Ag2SrI4 (C2/m)
functional: hybrid DFT (HSE06)
remark: doubtful: it includes the strain energy of another functional's geometry
enthalpy of formation: -1.10 eV/atom

ScRh₂NiB (P4/mmm)
functional: r²SCAN+rVV10
calculated energy gap: 0.00 eV

CaLa₂Se₃ (P3̄m1)
functional: DFT (LDA)
enthalpy of formation: -2.05 eV/atom

Ag₂ZnSiO₄ (Pc)
functional: DFT (r2SCAN)
calculated energy gap: 1.05 eV